DFT results

Task: estimate the r²SCAN+rVV10 shifted to the HSE06 gap result for C<sub>18</sub>H<sub>20</sub>N<sub>2</sub>O<sub>14</sub>S<sub>2</sub> (#2).
Answer: long-wavelength index of refraction 1.74, electronic dielectric constant 3.03, n(589 nm) 1.79, static electronic birefringence 0.234, refractive-index anisotropy at 589 nm 0.264 and E<sub>onset</sub> (direct absorption, α = 1/μm) 3.73 eV

Measurements on BiAsO4 (β, I41/a) find a refractive index of 2.2 (at 589 nm, only one index listed).
Task: estimate the r²SCAN shifted to the HSE06 gap result for BiAsO<sub>4</sub> (#141).
Answer: long-wavelength index of refraction 2.05, electronic dielectric constant 4.20, n(589 nm) 2.10, static electronic birefringence 0.086, refractive-index anisotropy at 589 nm 0.086 and Abbe number (ν<sub>d</sub>) 27

Task: estimate the r²SCAN+rVV10 shifted to the HSE06 gap result for K<sub>3</sub>ErTm<sub>2</sub>Se<sub>6</sub> (#12).
Answer: long-wavelength index of refraction 2.27, electronic dielectric constant 5.15, n(589 nm) 2.40, static electronic birefringence 0.116, refractive-index anisotropy at 589 nm 0.158 and Abbe number (ν<sub>d</sub>) 12

Task: estimate the r²SCAN shifted to the HSE06 gap result for NaAg(NO<sub>2</sub>)<sub>2</sub> (#43).
Answer: long-wavelength index of refraction 1.72, electronic dielectric constant 2.95, n(589 nm) 1.76, static electronic birefringence 0.399, refractive-index anisotropy at 589 nm 0.447 and Abbe number (ν<sub>d</sub>) 21

Task: estimate the r²SCAN+rVV10 shifted to the HSE06 gap result for C<sub>18</sub>H<sub>30</sub>CdN<sub>4</sub>O<sub>6</sub>S<sub>2</sub> (#2).
Answer: long-wavelength index of refraction 1.70, electronic dielectric constant 2.90, n(589 nm) 1.74, static electronic birefringence 0.214, refractive-index anisotropy at 589 nm 0.248 and Abbe number (ν<sub>d</sub>) 27

Task: estimate the r²SCAN shifted to the HSE06 gap result for TlCuPuS<sub>3</sub> (#63).
Answer: long-wavelength index of refraction 2.88, electronic dielectric constant 8.32, n(589 nm) 3.62, static electronic birefringence 0.525, refractive-index anisotropy at 589 nm 1.516 and E<sub>onset</sub> (direct absorption, α = 1/μm) 1.72 eV

Q: What does r²SCAN shifted to the HSE06 gap+SOC give for KBiSnI<sub>6</sub> (#149)?
A: The long-wavelength index of refraction is 2.40, the electronic dielectric constant is 5.77, the n(589 nm) is 2.77, the static electronic birefringence is 0.056, the refractive-index anisotropy at 589 nm is 0.115 and the E<sub>onset</sub> (direct absorption, α = 1/μm) is 1.82 eV.

Q: What does r²SCAN+rVV10 shifted to the HSE06 gap give for Tl<sub>6</sub>Br<sub>3</sub>ClF<sub>2</sub> (#12)?
A: The long-wavelength index of refraction is 2.24, the electronic dielectric constant is 5.03, the n(589 nm) is 2.40, the static electronic birefringence is 0.088, the refractive-index anisotropy at 589 nm is 0.121 and the E<sub>onset</sub> (direct absorption, α = 1/μm) is 2.66 eV.

Q: What does r²SCAN shifted to the HSE06 gap give for Na<sub>2</sub>PdC<sub>2</sub> (#164)?
A: The long-wavelength index of refraction is 2.48, the electronic dielectric constant is 6.13, the n(589 nm) is 3.36, the static electronic birefringence is 0.802, the refractive-index anisotropy at 589 nm is 1.367 and the E<sub>onset</sub> (direct absorption, α = 1/μm) is 1.92 eV.

Q: What does r²SCAN shifted to the HSE06 gap give for AgZn<sub>3</sub>GaS<sub>5</sub> (#1)?
A: The long-wavelength index of refraction is 2.34, the electronic dielectric constant is 5.46, the n(589 nm) is 2.45, the static electronic birefringence is 0.020, the refractive-index anisotropy at 589 nm is 0.022 and the Abbe number (ν<sub>d</sub>) is 15.

Measurements on Bi4Ti3O12 (phase not stated) find a refractive index of 2.59 (single crystal).
Task: estimate the r²SCAN shifted to the HSE06 gap+SOC result for Bi<sub>4</sub>Ti<sub>3</sub>O<sub>12</sub> (#41).
Answer: long-wavelength index of refraction 2.41, electronic dielectric constant 5.81, n(589 nm) 2.51, static electronic birefringence 0.046, refractive-index anisotropy at 589 nm 0.059 and Abbe number (ν<sub>d</sub>) 19

Task: estimate the r²SCAN+rVV10 shifted to the HSE06 gap result for C10H12O3 (P21).
Answer: long-wavelength index of refraction 1.70, electronic dielectric constant 2.88, n(589 nm) 1.73, static electronic birefringence 0.129, refractive-index anisotropy at 589 nm 0.144 and Abbe number (ν<sub>d</sub>) 34

Q: What does r²SCAN+rVV10 shifted to the HSE06 gap give for Cs2ZnTeS (P21/m)?
A: The long-wavelength index of refraction is 2.06, the electronic dielectric constant is 4.26, the n(589 nm) is 2.20, the static electronic birefringence is 0.287, the refractive-index anisotropy at 589 nm is 0.427 and the E<sub>onset</sub> (direct absorption, α = 1/μm) is 2.64 eV.

Task: estimate the r²SCAN shifted to the HSE06 gap result for Rb<sub>3</sub>Sc(BO<sub>3</sub>)<sub>2</sub> (#164).
Answer: long-wavelength index of refraction 1.69, electronic dielectric constant 2.85, n(589 nm) 1.71, static electronic birefringence 0.056, refractive-index anisotropy at 589 nm 0.060 and Abbe number (ν<sub>d</sub>) 48

Q: What does r²SCAN+U shifted to the HSE06 gap give for Ba<sub>2</sub>Co<sub>2</sub>AlF<sub>11</sub> (#145)?
A: The long-wavelength index of refraction is 1.52, the electronic dielectric constant is 2.30, the n(589 nm) is 1.53, the static electronic birefringence is 0.004, the refractive-index anisotropy at 589 nm is 0.004 and the Abbe number (ν<sub>d</sub>) is 86.

Task: estimate the r²SCAN shifted to the HSE06 gap result for Ba<sub>4</sub>Ta<sub>2</sub>O<sub>9</sub> (#165).
Answer: long-wavelength index of refraction 1.93, electronic dielectric constant 3.73, n(589 nm) 1.97, static electronic birefringence 0.070, refractive-index anisotropy at 589 nm 0.075 and Abbe number (ν<sub>d</sub>) 39